Simulation summary

Task: estimate the DFT-HSE06 result for Cu_Co in WRh2Co in #38 (1 in 8).
Answer: average DOS within approximately ±0.4 eV of the Fermi level 0.390 states/eV per atom, near-EF spin polarization 8.75 %, total spin magnetic moment of the cell 11.33 μ_B and maximum local spin moment 2.204 μ_B